DFT results

Task: estimate the r2SCAN+rVV10 result for the (1 0 0) Sr3AlAs3 surface (Cmce) (2 Sr termination above 2 As, from the bulk band edges).
Answer: conduction band minimum below the vacuum level 2.33 eV

Q: What does DFT (r2SCAN) give for the (1 0 0) Zr6O11 surface (Pmm2) (ZrO2 (out of Zr3O6) termination above Zr3O5, from the bulk band edges)?
A: The conduction band minimum below the vacuum level is 2.55 eV.